{"compound": "TiHfAmSrO6", "space_group": "F-43m", "method": "r²SCAN+U", "real part ε_1 of the complex permittivity for 633 nm light": 4.3, "imaginary permittivity ε″ at 633 nm": 0.04}